DFT results

r2SCAN + Landauer transport run on MnP-type NiSi (011) twin boundary with Ni in place of Si, areal solute density 3.01 atoms/nm² (remark: this method missed its lab check on pure metals' clean boundaries; the solute hardly binds there; the solute's site lies off the boundary plane; the solute changed the boundary's structure; may not be converged) finished: solute-induced increase in specific grain boundary resistance = 0.82 fΩ m², resistance-area product = 2.66 fΩ m², R̄ = 60.0 %, Landauer conductance per unit area = 0.2253 ×10¹⁵ S/m²